Relaxed structures from a DFT study of O on As's site next to a vacancy of Al in AlAs (F-43m)

They can include metastable forms and reference structures, such as a clean host or a free molecule. Learned potentials proposed many of the starting structures, and made any amorphous part.

A periodic cell (Al127As127O, charge -1, net moment 1 μB), relaxed in HSE06:
255
Lattice="-11.3649 11.3649 11.3649 11.3649 -11.3649 11.3649 11.3649 11.3649 -11.3649" pbc="T T T"
As 10.062 12.651 -9.932
Al 8.593 11.299 -8.431
As 10.047 9.759 -7.292
As 7.093 7.116 -7.075
Al 11.43 5.75 -5.751
Al 14.084 8.433 -5.807
Al 8.591 8.589 -5.751
Al 11.274 11.242 -5.807
Al 17.034 5.681 -5.68
Al 5.696 11.374 -5.68
Al 8.521 14.193 -5.68
Al 5.674 17.052 -5.669
As 7.108 4.267 -4.268
As 9.945 7.104 -4.296
As 15.593 7.121 -4.309
As 7.113 9.939 -4.277
As 12.765 9.925 -4.323
As 4.262 12.797 -4.256
As 9.962 12.752 -4.309
Al 5.693 2.853 -2.851
Al 11.373 2.852 -2.853
Al 8.541 5.701 -2.865
Al 14.211 5.684 -2.865
Al 5.693 8.532 -2.853
Al 11.361 8.521 -2.88
Al 8.524 11.371 -2.865
Al 17.067 2.831 -2.829
Al 2.842 11.37 -2.84
Al 5.671 14.226 -2.829
Al 2.828 17.132 -2.75
As 1.454 1.402 -1.392
As 7.124 1.436 -1.434
As 12.785 1.423 -1.423
As 18.49 1.406 -1.398
As 4.276 4.283 -1.434
As 9.947 4.27 -1.429
As 15.634 4.26 -1.427
As 7.111 7.107 -1.429
As 12.786 7.105 -1.437
As 4.264 9.945 -1.423
As 9.945 9.946 -1.437
As 1.42 12.789 -1.417
As 7.101 12.793 -1.427
As 4.246 15.65 -1.398
As 1.432 18.61 -1.279
Al 5.705 0.026 -0.018
Al 11.369 0.001 0
Al 17.053 -0.007 0.018
Al 14.208 2.845 -0.004
Al 2.867 2.864 -0.018
Al 8.535 2.853 -0.003
Al 0.004 5.68 0.007
Al 5.693 5.695 -0.003
Al 11.37 5.689 -0.011
Al 2.842 8.528 0.001
Al 8.529 8.53 -0.011
Al 14.209 8.514 -0.013
Al 5.685 11.368 -0.004
Al 11.355 11.368 -0.013
Al 2.833 14.213 0.019
Al 0.033 17.073 0.058
Al 0.353 -0.15 0.184
O 1.782 -1.058 1.066
As 7.095 -1.417 1.419
As 12.788 -1.422 1.424
As 4.24 1.4 1.391
As 9.947 1.424 1.423
As 15.624 1.427 1.423
As 7.09 4.25 1.421
As 1.424 4.255 1.419
As 12.785 4.266 1.419
As 4.264 7.107 1.423
As 9.939 7.099 1.417
As 15.639 7.088 1.411
As 1.419 9.948 1.424
As 7.107 9.944 1.419
As 12.78 9.94 1.411
As -1.421 12.784 1.419
As 4.268 12.784 1.422
As 9.928 12.799 1.411
As 4.126 18.586 1.433
As 18.473 -1.396 1.45
As 1.445 15.633 1.451
Al 2.677 -0.164 2.503
Al 5.649 -2.837 2.835
Al 11.364 -2.844 2.843
Al 17.057 -2.844 2.843
Al 8.52 -0.001 2.836
Al 0.004 2.809 2.835
Al 5.659 2.818 2.835
Al 11.367 2.847 2.845
Al 17.056 2.839 2.847
Al -2.838 5.669 2.842
Al 2.839 5.679 2.836
Al 8.518 5.677 2.842
Al 14.208 5.685 2.84
Al -0.004 8.523 2.843
Al 5.687 8.526 2.845
Al 11.361 8.521 2.837
Al 8.526 11.367 2.84
Al -0.003 14.216 2.843
Al 5.68 14.215 2.847
Al 14.208 0.009 2.851
Al 2.849 11.368 2.851
Al -2.862 17.027 2.909
Al 2.775 17.117 2.935
As 4.117 -1.435 4.132
As 1.405 1.276 4.132
As 1.235 18.572 4.074
As 7.086 -4.257 4.255
As 12.783 -4.268 4.266
As 9.943 -1.419 4.263
As 15.63 -1.414 4.264
As 7.083 1.407 4.255
As 12.789 1.441 4.28
As 18.476 1.423 4.25
As -1.416 4.246 4.255
As 4.248 4.243 4.255
As 9.94 4.262 4.271
As 15.626 4.269 4.266
As -4.266 7.097 4.264
As 1.422 7.102 4.263
As 7.102 7.1 4.271
As 12.783 7.104 4.264
As -1.428 9.943 4.266
As 4.281 9.949 4.28
As 9.944 9.942 4.264
As -4.261 12.782 4.26
As 1.426 12.79 4.264
As 7.109 12.785 4.266
As -1.408 15.617 4.29
As 4.263 15.635 4.251
Al 5.585 -0.028 5.59
Al 2.812 2.744 5.59
Al 11.36 -5.691 5.69
Al 17.043 -5.676 5.684
Al 8.508 -2.842 5.676
Al 14.207 -2.835 5.679
Al 11.363 0.008 5.685
Al 8.509 2.834 5.681
Al 14.204 2.874 5.714
Al -0.001 5.667 5.676
Al 5.675 5.668 5.681
Al 11.364 5.687 5.697
Al -2.85 8.52 5.69
Al 2.848 8.522 5.685
Al 8.528 8.524 5.697
Al 0.005 11.367 5.679
Al 5.714 11.364 5.714
Al 11.369 11.358 5.689
Al -2.835 14.203 5.684
Al 2.85 14.221 5.685
Al 8.527 14.198 5.696
As 7.105 -7.105 7.106
As 12.782 -7.117 7.119
As 9.935 -4.264 7.103
As 15.621 -4.256 7.104
As 7.049 -1.414 7.051
As 12.783 -1.417 7.103
As 4.24 1.399 7.074
As 9.939 1.429 7.107
As 1.427 4.209 7.051
As -4.264 4.264 7.106
As 7.103 4.263 7.11
As -7.116 7.115 7.123
As -1.424 7.095 7.103
As 4.27 7.099 7.107
As 9.952 7.111 7.123
As -4.277 9.941 7.119
As 1.423 9.943 7.103
As -1.416 12.78 7.104
As 4.273 12.786 7.109
As 1.414 15.638 7.088
As 12.792 4.314 7.158
As 7.155 9.951 7.158
Al 8.526 -5.695 8.532
Al 14.202 -5.673 8.521
Al 5.656 -2.851 8.491
Al 11.358 -2.839 8.52
Al 2.807 -0.033 8.479
Al 8.489 -0.003 8.492
Al -0.011 2.815 8.49
Al 5.666 2.826 8.501
Al 11.363 2.855 8.538
Al 2.837 5.649 8.492
Al -2.854 5.685 8.532
Al 8.528 5.688 8.541
Al 0.001 8.517 8.52
Al 5.696 8.523 8.538
Al -8.501 11.388 8.512
Al -2.832 11.361 8.521
Al 2.846 11.366 8.525
Al 11.37 -8.547 8.554
Al -5.706 8.53 8.554
Al 11.368 8.527 8.56
Al 8.607 11.352 8.615
As 7.094 -4.262 9.929
As 12.779 -4.257 9.947
As 4.251 -1.422 9.924
As 9.924 -1.416 9.926
As 1.418 1.411 9.924
As 7.097 1.425 9.935
As -1.422 4.253 9.929
As 4.266 4.257 9.935
As 1.425 7.083 9.926
As -1.417 9.939 9.946
As 4.264 9.945 9.948
As 9.951 -7.118 9.96
As 9.961 4.288 9.971
As -4.278 7.111 9.96
As 7.128 7.12 9.971
As -7.123 9.978 9.973
As 10.085 9.957 10.086
Al 5.673 -0.005 11.35
Al 2.836 2.833 11.35
Al 8.61 -8.611 11.392
Al 5.71 -5.711 11.362
Al 8.515 -2.845 11.354
Al 11.356 -0.001 11.357
Al 8.526 2.847 11.367
Al -2.871 2.869 11.362
Al -0.004 5.675 11.354
Al 5.688 5.685 11.367
Al -5.771 5.769 11.392
Al -2.845 8.529 11.372
Al 2.84 8.515 11.357
Al 8.548 8.558 11.422
Al -8.674 8.877 11.549
As 7.148 -7.149 12.777
As 9.938 -4.262 12.784
As 7.096 -1.423 12.778
As 4.255 1.415 12.778
As -4.308 4.308 12.777
As 1.418 4.256 12.778
As 7.1 4.259 12.792
As 9.886 7.047 12.811
As -1.421 7.098 12.784
As 4.26 7.103 12.784
Al 5.681 -2.848 14.202
Al 2.834 -0.006 14.2
Al 8.52 -0.002 14.2
Al -0.008 2.84 14.202
Al 5.675 2.834 14.206
Al -2.856 5.686 14.207
Al 2.838 5.68 14.2
As 4.258 -1.426 15.624
As 1.415 1.418 15.624
As -1.428 4.259 15.629
As 4.258 4.263 15.625
Al 5.685 -0.004 17.041
Al 2.836 2.845 17.041
Al 2.834 -2.836 17.054
As 1.423 -1.418 18.485
As -1.41 1.409 18.488
As 4.274 1.433 18.452

A periodic cell (Al127As127O, charge -2), relaxed in HSE06:
255
Lattice="-11.3649 11.3649 11.3649 11.3649 -11.3649 11.3649 11.3649 11.3649 -11.3649" pbc="T T T"
Al 11.372 8.555 -8.555
As 12.783 7.121 -7.121
As 9.952 9.962 -7.125
Al 11.362 5.692 -5.692
Al 8.527 8.536 -5.7
Al 14.208 8.516 -5.674
As 7.081 4.258 -4.258
As 12.787 4.269 -4.269
As 9.935 7.106 -4.267
As 7.105 9.943 -4.267
As 12.782 9.945 -4.261
As 4.251 7.088 -4.249
Al 5.67 8.511 -2.853
Al 5.638 2.839 -2.839
Al 11.366 2.846 -2.846
Al 17.083 2.844 -2.844
Al 8.505 5.678 -2.845
Al 14.214 5.681 -2.836
Al 11.358 8.522 -2.839
Al 8.522 11.363 -2.844
Al 5.684 14.204 -2.848
Al 2.834 17.055 -2.836
As 7.089 1.42 -1.42
As 12.791 1.425 -1.426
As 18.508 1.432 -1.433
As 4.115 4.145 -1.439
As 9.941 4.264 -1.424
As 15.637 4.263 -1.42
As 7.049 7.055 -1.416
As 12.785 7.105 -1.419
As 4.256 9.936 -1.423
As 9.926 9.929 -1.415
As 7.101 12.784 -1.421
As 4.261 15.625 -1.425
As 1.421 18.482 -1.42
O 1.774 1.068 -1.067
Al 0.332 0.181 -0.181
Al 2.66 2.509 -0.181
Al 5.694 -0.019 0.019
Al 11.37 0.003 -0.003
Al 17.077 0.032 -0.032
Al 8.516 2.836 -0.007
Al 14.215 2.854 0.003
Al 5.582 5.593 -0.031
Al 11.362 5.684 0.002
Al 2.809 8.494 -0.032
Al 8.489 8.493 -0.004
Al 5.675 11.356 -0.003
Al 11.352 11.362 0.008
Al 2.838 14.201 -0.003
Al 8.525 14.201 0.008
Al 0.005 17.055 -0.007
As 1.403 4.145 1.273
As 1.445 -1.388 1.388
As 7.118 -1.432 1.432
As 12.786 -1.42 1.42
As 18.493 -1.396 1.396
As 4.229 1.396 1.388
As 9.946 1.424 1.419
As 15.635 1.423 1.415
As 7.081 4.254 1.402
As 12.791 4.28 1.435
As -1.408 7.088 1.41
As 4.238 7.078 1.396
As 9.939 7.101 1.422
As 1.418 9.936 1.415
As 7.095 9.935 1.42
As 4.261 12.785 1.42
As 1.417 15.625 1.419
As 4.273 18.453 1.432
Al 19.978 0.031 2.741
Al 2.81 5.593 2.741
Al 17.07 -2.823 2.823
Al 8.532 -0.002 2.848
Al 14.215 0.003 2.834
Al 0.003 2.838 2.797
Al 5.651 2.834 2.809
Al 11.367 2.848 2.842
Al 17.06 2.853 2.829
Al 8.506 5.679 2.829
Al -0.012 8.511 2.829
Al 5.664 8.501 2.823
Al 2.838 11.356 2.834
Al -0.007 14.204 2.842
Al 2.843 17.039 2.848
Al 5.697 -2.855 2.855
Al 11.375 -2.851 2.851
Al 2.86 -0.019 2.852
Al 14.202 5.717 2.872
Al 11.353 8.536 2.854
Al 8.518 11.359 2.857
Al 5.692 14.197 2.851
As 1.421 1.42 4.248
As 7.085 1.423 4.244
As 18.516 1.416 4.208
As -1.417 4.258 4.24
As 4.244 4.254 4.24
As 1.425 7.055 4.208
As 7.112 -4.271 4.271
As 12.776 -4.273 4.273
As 18.469 -4.256 4.256
As 4.273 -1.432 4.276
As 9.945 -1.426 4.267
As 15.636 -1.42 4.254
As 12.787 1.421 4.26
As 9.94 4.271 4.259
As 15.628 4.267 4.264
As 7.097 7.102 4.256
As 12.79 7.157 4.31
As -1.426 9.943 4.264
As 4.262 9.935 4.254
As 9.957 9.955 4.277
As 1.42 12.784 4.26
As 7.114 12.795 4.273
As -1.43 15.631 4.259
As 4.267 15.626 4.267
Al 17.078 0.004 5.648
Al 2.837 8.493 5.648
Al 5.707 -5.703 5.703
Al 17.029 -5.676 5.676
Al 8.544 -2.866 5.703
Al 14.212 -2.857 5.677
Al 0.005 0.007 5.675
Al 5.69 -0.002 5.691
Al 11.37 -0.008 5.684
Al -2.837 2.845 5.664
Al 2.835 2.836 5.675
Al 8.514 2.844 5.673
Al 14.208 2.844 5.681
Al -0.004 5.678 5.664
Al 5.67 5.679 5.665
Al 11.361 5.701 5.687
Al -2.859 8.536 5.686
Al 8.517 8.542 5.676
Al -0.003 11.363 5.681
Al 5.699 11.359 5.677
Al -2.86 14.21 5.687
Al 2.849 14.201 5.684
Al 11.434 -5.758 5.757
As 7.132 -7.106 7.105
As 4.267 -4.267 7.104
As 9.947 -4.291 7.105
As 7.108 -1.426 7.104
As 12.786 -1.431 7.102
As -1.423 1.424 7.1
As 4.261 1.424 7.104
As 9.937 1.419 7.096
As 15.642 1.415 7.085
As -4.265 4.266 7.094
As 1.418 4.264 7.1
As 7.1 4.271 7.098
As 12.783 4.265 7.101
As -1.425 7.106 7.094
As 4.263 7.101 7.098
As 9.948 7.125 7.107
As 1.426 9.929 7.085
As -4.284 9.962 7.111
As 7.118 9.955 7.115
As -1.424 12.789 7.101
As 4.272 12.785 7.102
As 12.627 -7.241 7.241
Al 14.107 -5.763 8.423
Al 8.605 11.464 8.423
Al 5.692 -2.851 8.533
Al 11.362 -2.877 8.521
Al 2.838 0.003 8.529
Al 8.525 -0.008 8.529
Al 14.209 -0.008 8.511
Al -0.005 2.846 8.525
Al 5.684 2.848 8.526
Al 11.36 2.84 8.519
Al -2.851 5.692 8.521
Al 2.843 5.684 8.521
Al 8.528 5.701 8.52
Al 0.002 8.522 8.517
Al 5.695 8.536 8.512
Al -5.714 8.555 8.53
Al 11.368 8.568 8.526
Al -2.849 11.372 8.529
Al 2.85 11.362 8.511
Al 8.598 -5.757 8.593
Al -8.704 11.545 8.855
As 10.082 -7.241 9.786
As 7.114 -4.273 9.935
As 12.774 -4.302 9.932
As 4.261 -1.42 9.945
As 9.943 -1.431 9.945
As 1.416 1.425 9.95
As 7.101 1.421 9.946
As 12.781 1.415 9.939
As -1.428 4.269 9.945
As 4.277 4.28 9.95
As 9.942 4.265 9.941
As -4.28 7.121 9.942
As 1.422 7.105 9.944
As 7.151 7.157 9.949
As -1.419 9.945 9.94
As 4.27 9.95 9.942
As 10.061 10.091 9.926
As -7.136 9.977 9.969
Al 8.605 -8.423 11.266
Al 11.264 -5.763 11.266
Al 8.613 8.624 11.334
Al 5.699 -5.677 11.371
Al 8.519 -2.857 11.371
Al 2.838 -2.834 11.374
Al 5.676 0.003 11.374
Al 11.352 -0.008 11.368
Al 8.522 2.844 11.367
Al 2.844 2.854 11.373
Al -5.675 5.674 11.367
Al 0.005 5.681 11.373
Al 5.713 5.717 11.361
Al -8.505 8.513 11.384
Al -2.833 8.516 11.367
Al 2.85 8.531 11.362
As 10.061 -9.927 12.638
As 7.118 -7.116 12.775
As 4.262 -4.254 12.795
As 1.418 -1.415 12.794
As 7.095 -1.42 12.795
As -1.422 1.42 12.796
As 4.256 1.423 12.794
As 9.926 1.415 12.8
As -4.257 4.261 12.791
As 1.421 4.263 12.796
As 7.105 4.267 12.787
As -1.419 7.098 12.791
As 4.271 7.111 12.785
As 9.952 7.125 12.767
Al 8.518 -5.676 14.188
Al 5.664 -2.823 14.229
Al 2.809 0.032 14.236
Al 8.489 0.004 14.237
Al -0.003 2.844 14.241
Al 5.67 2.853 14.219
Al -2.821 5.662 14.23
Al 2.847 5.688 14.222
Al 8.527 5.7 14.194
As 7.097 -4.256 15.628
As 4.251 4.249 15.642
As 4.238 -1.396 15.652
As 1.409 1.432 15.667
As 7.049 1.416 15.675
As -1.418 4.259 15.655
Al 5.67 -5.665 17.051
Al 2.81 -2.741 17.137
Al 5.582 0.031 17.137
Al -0.101 0.099 17.128
Al -2.766 2.772 17.122
Al 2.742 2.942 17.128
As 4.244 -4.24 18.476
As 1.403 -1.274 18.585
As 4.115 1.438 18.585
As -1.283 1.579 18.606

A periodic cell (Al127As127O, net moment 2 μB), relaxed in DD-r2SCAN (12.1% exact exchange):
255
Lattice="-11.335 11.335 11.335 11.335 -11.335 11.335 11.335 11.335 -11.335" pbc="T T T"
Al 8.54 11.286 -8.517
As 9.899 9.844 -7.084
As 7.112 12.73 -7.1
Al 8.483 8.458 -5.664
Al 14.115 8.514 -5.725
Al 5.673 11.337 -5.674
Al 11.346 11.281 -5.726
Al 8.505 14.16 -5.675
Al 5.66 17.004 -5.657
As 18.415 4.252 -4.253
As 15.558 7.099 -4.288
As 7.082 9.916 -4.253
As 12.747 9.914 -4.255
As 9.932 12.725 -4.288
As 7.085 15.582 -4.253
As 9.902 7.07 -4.23
As 4.254 12.76 -4.249
As 4.238 18.427 -4.235
Al 5.672 2.839 -2.841
Al 17.02 2.825 -2.826
Al 8.492 5.659 -2.82
Al 14.169 5.672 -2.845
Al 5.662 8.5 -2.832
Al 11.33 8.497 -2.836
Al 8.505 11.335 -2.846
Al 5.658 14.186 -2.827
Al 2.815 17.086 -2.749
As 1.453 1.401 -1.401
As 7.106 1.43 -1.432
As 12.755 1.414 -1.416
As 18.442 1.4 -1.402
As 9.922 4.249 -1.411
As 15.592 4.249 -1.425
As 4.263 4.273 -1.432
As 7.082 7.089 -1.411
As 12.755 7.084 -1.419
As 4.247 9.922 -1.417
As 9.917 9.922 -1.419
As 7.082 12.759 -1.425
As 4.234 15.608 -1.402
As 1.419 18.556 -1.282
Al 5.691 0.023 -0.025
Al 11.337 -0.003 0.002
Al 8.509 2.836 0.006
Al 14.172 2.835 -0.002
Al 2.857 2.858 -0.026
Al 0.002 5.666 0.004
Al 5.669 5.675 0.006
Al 11.338 5.669 0.001
Al 2.83 8.504 0.002
Al 8.502 8.505 0.001
Al 5.668 11.339 -0.002
Al 2.823 14.175 0.006
Al -0.021 17.091 0.093
O 1.778 -1.055 1.054
As 7.077 -1.413 1.412
As 12.755 -1.42 1.419
As -1.279 1.287 1.406
As 4.236 1.403 1.377
As 9.922 1.415 1.422
As 15.589 1.416 1.416
As 1.42 4.244 1.412
As 7.072 4.239 1.419
As 12.755 4.25 1.418
As 4.248 7.089 1.422
As 9.913 7.08 1.418
As 1.413 9.922 1.419
As 7.083 9.921 1.418
As 12.75 9.917 1.412
As 4.25 12.755 1.416
As 1.406 15.589 1.415
As -1.325 18.513 1.602
Al 2.682 -0.152 2.47
Al 11.334 -2.835 2.836
Al 17.003 -2.836 2.836
Al 8.499 -0.004 2.83
Al 14.167 0.009 2.84
Al 0.003 2.811 2.826
Al 5.647 2.813 2.829
Al 11.336 2.837 2.84
Al 17.018 2.822 2.832
Al -2.831 5.657 2.831
Al 2.829 5.666 2.83
Al 8.495 5.662 2.838
Al 14.175 5.664 2.834
Al -0.002 8.501 2.836
Al 5.67 8.503 2.84
Al 11.333 8.5 2.833
Al 2.842 11.334 2.84
Al 8.498 11.342 2.834
Al -0.003 14.17 2.837
Al 5.655 14.185 2.832
Al -2.808 17.029 2.837
Al 2.785 17.042 2.818
As 4.121 -1.406 4.107
As 1.427 1.288 4.106
As 7.071 -4.243 4.241
As 15.583 -1.413 4.25
As 7.071 1.409 4.242
As -1.409 4.238 4.241
As 4.242 4.238 4.242
As 1.42 12.75 4.25
As 4.229 15.614 4.235
As 12.749 -4.256 4.254
As 9.918 -1.413 4.254
As 12.756 1.435 4.269
As 15.594 4.246 4.253
As 9.916 4.251 4.259
As -4.253 7.076 4.252
As 1.42 7.085 4.254
As 7.084 7.083 4.259
As 12.752 7.082 4.25
As -1.423 9.916 4.254
As 4.268 9.923 4.268
As 9.915 9.919 4.25
As 7.08 12.761 4.253
As -1.439 15.562 4.255
As 1.344 18.399 4.253
Al 5.587 -0.012 5.584
Al 2.821 2.754 5.584
Al 11.33 -5.674 5.673
Al 8.49 -2.831 5.662
Al 14.165 -2.829 5.665
Al 11.332 0.012 5.674
Al 8.491 2.831 5.668
Al 14.167 2.863 5.697
Al 0.002 5.657 5.662
Al 5.664 5.658 5.668
Al 11.335 5.674 5.68
Al -2.841 8.497 5.673
Al 2.845 8.499 5.674
Al 8.507 8.502 5.68
Al 14.163 8.505 5.669
Al 0.004 11.332 5.665
Al 5.697 11.333 5.697
Al 11.338 11.33 5.669
Al -2.843 14.154 5.67
Al 2.835 14.175 5.661
Al 8.503 14.162 5.678
Al -0.044 16.984 5.672
Al 5.658 17.007 5.66
As 7.035 -1.407 7.034
As 1.426 4.202 7.033
As 12.748 -7.098 7.096
As 9.909 -4.252 7.084
As 15.578 -4.247 7.083
As 12.748 -1.413 7.084
As 4.235 1.402 7.06
As 9.917 1.434 7.094
As 7.088 4.255 7.091
As 12.759 4.301 7.135
As -1.419 7.076 7.084
As 4.267 7.083 7.094
As 9.926 7.093 7.1
As -4.264 9.914 7.096
As 1.42 9.915 7.084
As 7.135 9.925 7.135
As -1.414 12.745 7.083
As 9.926 12.74 7.1
As 4.258 12.756 7.086
As -4.252 15.585 7.082
As 1.414 15.584 7.083
Al 11.339 -8.524 8.522
Al 8.502 -5.678 8.505
Al 14.161 -5.659 8.497
Al 5.652 -2.833 8.479
Al 11.327 -2.831 8.498
Al 2.827 -0.006 8.496
Al 8.472 0.003 8.473
Al 14.167 0.005 8.499
Al 0 2.819 8.479
Al 5.66 2.827 8.484
Al 11.331 2.863 8.524
Al 2.836 5.639 8.473
Al -2.845 5.669 8.505
Al 8.508 5.674 8.52
Al -5.691 8.506 8.522
Al 0.002 8.494 8.498
Al 5.696 8.498 8.524
Al 11.341 8.507 8.528
Al -2.826 11.328 8.497
Al 2.838 11.334 8.499
Al -8.478 11.358 8.477
Al -0.002 14.164 8.503
Al 8.585 11.316 8.586
As 9.926 -7.099 9.927
As 7.077 -4.253 9.904
As 12.745 -4.246 9.918
As 4.251 -1.417 9.913
As 9.899 -1.411 9.9
As 1.416 1.418 9.913
As 7.083 1.425 9.911
As 12.749 1.42 9.917
As -1.42 4.244 9.904
As 4.258 4.25 9.911
As -4.265 7.093 9.927
As 1.422 7.066 9.9
As -1.413 9.912 9.918
As 4.253 9.916 9.917
As -7.101 9.955 9.934
As 9.938 4.297 9.957
As 7.13 7.105 9.957
As 10.054 9.92 10.053
Al 8.582 -8.583 11.347
Al 5.695 -5.696 11.333
Al 2.841 -2.84 11.334
Al 8.496 -2.835 11.325
Al -0.007 0.008 11.334
Al 5.669 0.003 11.33
Al 11.326 0 11.327
Al 2.836 2.836 11.33
Al -2.862 2.861 11.333
Al 8.506 2.85 11.333
Al -5.749 5.749 11.347
Al -0.001 5.663 11.325
Al 5.683 5.673 11.333
Al -2.836 8.504 11.339
Al 2.833 8.493 11.327
Al 5.673 11.324 11.341
Al 8.589 8.481 11.427
Al -8.659 8.856 11.485
Al -10.98 11.177 11.485
As 7.133 -7.133 12.742
As 4.267 -4.269 12.745
As 9.914 -4.25 12.749
As 7.083 -1.419 12.747
As -1.435 1.434 12.745
As 4.252 1.419 12.748
As 9.916 1.418 12.747
As 1.414 4.25 12.747
As -4.3 4.299 12.742
As -1.417 7.081 12.749
As 4.251 7.083 12.747
As -7.215 7.223 12.741
As 7.088 9.907 12.749
As 7.095 4.262 12.758
Al 5.669 -2.84 14.165
Al 2.833 0 14.165
Al 8.502 -0.002 14.163
Al -0.007 2.836 14.165
Al 5.672 2.839 14.166
Al -2.845 5.671 14.166
Al 2.831 5.669 14.163
Al -5.691 8.505 14.161
As 4.248 -1.423 15.58
As 1.41 1.415 15.58
As 7.081 1.409 15.579
As -1.426 4.249 15.587
As 4.242 4.248 15.579
As 7.06 7.063 15.59
Al 5.669 -0.007 16.993
Al 2.826 2.836 16.993
Al 5.652 5.659 17.005
As 1.42 -1.414 18.427
As 4.263 1.43 18.397
